Calculated properties

At the PBEsol+DMFT level, FeB-type TiSi (biaxial ε_∥ = +0.5%, (001) plane) shows a largest local d moment surviving at long times in the paramagnet of 0.103 μB, a max. instantaneous d moment of 1.637 μB and a quasiparticle mass renormalization of 1.140.

According to PBEsol+DMFT, NiZrF6 (Fm-3m) has a largest local d moment surviving at long times in the paramagnet of 1.932 μB and a max. instantaneous d moment of 1.950 μB.

At the PBEsol+DMFT level, CrZnF6 (R-3, #148) shows a largest local d moment surviving at long times in the paramagnet of 1.969 μB and a max. instantaneous d moment of 2.210 μB.

According to PBEsol+DMFT, MoCl6 (P-31m, #162) (at 1 gigapascals) has a largest local d moment surviving at long times in the paramagnet of 0.000 μB and a max. instantaneous d moment of 1.698 μB.

According to PBEsol+DMFT, NbAs (I41md, #109) (biaxial ε_∥ = +2%, (110) plane) has a largest local d moment surviving at long times in the paramagnet of 0.037 μB, a max. instantaneous d moment of 1.737 μB and a quasiparticle mass renormalization of 1.098.

At the PBEsol+DMFT level, Sr2Rh3Mg (R-3m) shows a largest local d moment surviving at long times in the paramagnet of 0.097 μB, a max. instantaneous d moment of 1.051 μB and a quasiparticle mass renormalization of 1.212.

According to PBEsol+DMFT, PtCo (P4/nmm, #129) (same cell size and shape as RuPt) has a largest local d moment surviving at long times in the paramagnet of 1.585 μB, a max. instantaneous d moment of 1.911 μB and a quasiparticle mass renormalization of 4.345.

At the PBEsol+DMFT level, Ru2Ga2Ge (P-3m1) shows a largest local d moment surviving at long times in the paramagnet of 0.069 μB, a max. instantaneous d moment of 1.464 μB and a quasiparticle mass renormalization of 1.127.